{"compound": "Ca3Cd2", "space_group": "P-3m1", "system": "on the lattice of Ca3Ag2", "method": "optPBE-vdW", "density of states within about 0.2 eV of the Fermi level [states/eV per atom]": 0.784}
{"compound": "TiPt2Se6", "space_group": "P-3m1", "system": "at 8 GPa", "method": "GFN1-xTB (tight binding)", "density of states within about 0.2 eV of the Fermi level [states/eV per atom]": 1.176}
{"compound": "ZrNbSb", "space_group": "I4/mmm", "method": "OFR2", "density of states within about 0.2 eV of the Fermi level [states/eV per atom]": 0.556}
{"compound": "Ru3Sc2Ta", "space_group": "P4/mmm, No. 123", "method": "WC", "density of states within about 0.2 eV of the Fermi level [states/eV per atom]": 0.305}